DFT results

compound & symmetry & functional & result & observed \\
\hline
EuO & Fm-3m & r2SCAN+U & magnon bandwidth 15 meV; spin wave stiffness 29 meV Å²; exchange stiffness 2.5 pJ/m & spin-wave stiffness = 10.8 meV Å² \\
CrRhO$_4$ & No. 109 & r2SCAN & magnon bandwidth 227 meV & - \\
Cu$_5$Mn$_2$O$_{10}$ & No. 2 & r2SCAN & magnon bandwidth 240 meV; fastest magnon speed 44 km/s; slowest magnon speed 26 km/s & - \\
Y$_{12}$Co$_6$Ge & No. 204 & r2SCAN & magnon bandwidth 339 meV & - \\
AgMn$_2$Cl$_6$ & No. 162 & r2SCAN & magnon bandwidth 32 meV; spin wave stiffness 252 meV Å²; exchange stiffness 4.5 pJ/m & - \\